Computed values

Q: What does r2SCAN+rVV10 give for tetragonal Zn3Al (space group I4/mmm)?
A: The average volume per atom is 14.7 Å3/atom.

Task: estimate the LDA result for B2 RuAl (space group Pm-3m) (+1.5% biaxial strain in the (110) plane, other dimensions held).
Answer: average DOS within approximately ±0.2 eV of the Fermi level 0.790 states/eV per atom, mean Fermi velocity ⟨v_F⟩ 5.598 10⁵ m/s, ΔE vs. the undeformed cell 9.211 meV/atom and average in-plane stress (σ_xx + σ_yy)/2 (tensile > 0) 7.593 GPa

Q: What does PBEsol give for rhombohedral Ti2AlC (space group R-3m)?
A: The ρλ figure of merit for basal-plane transport is 12.88 10⁻¹⁶ Ω m² and the ρλ along the c-axis is 58.75 10⁻¹⁶ Ω m².

Q: What does r2SCAN give for monoclinic Ca4MgZnP2As2 (space group Cm)?
A: The calculated E_gap is 1.44 eV.

Q: What does PET-OMat-S (machine-learned potential) give for cubic LiRh2Mg (space group Fm-3m)?
A: The lowest q = 0 optical phonon frequency ν_opt (minus sign if imaginary) is 90.16 1/cm.

Task: estimate the HSE06 result for Zn2SSe (space group I-42d).
Answer: calculated minimum direct band gap 2.748 eV

Q: What does vdW-DF-cx give for tetragonal Mg3IrAu2 (space group P4/mmm)?
A: The average volume per atom is 16.5 Å3/atom.

Q: What does LDA give for cubic TiAuIn (space group F-43m)?
A: The electron band mass is 0.57 mₑ.

Q: What does HSE06 give for tetragonal WMnAl (space group I4mm)?
A: The bulk modulus is 226 GPa.

Q: What does PBEsol give for C15 NbCr2 (+1.5% biaxial strain in the (001) plane) (remark: without LO-TO splitting)?
A: The highest Γ-point phonon frequency is 408 1/cm.

Q: What does PET-OMat-S (machine-learned potential) give for Mg3Ta2NbN6 (space group C2/m)?
A: The average volume per atom is 10.6 Å3/atom.

Q: What does MS2 give for rhombohedral SrAgNiZn (space group R3m) (on the lattice of SrIrNiZn)?
A: The average DOS within approximately ±0.2 eV of the Fermi level is 0.471 states/eV per atom and the mean Fermi velocity ⟨v_F⟩ is 4.928 10⁵ m/s.